trigonal Ti4WIr (P-3m1) / r2SCAN / PDOS(E_F) of titanium 3d orbitals per eV per atom of Ti 1.16 / PDOS(E_F) of tungsten 5d orbitals per eV per atom of W 0.64 / PDOS(E_F) of iridium 5d orbitals per eV per atom of Ir 0.20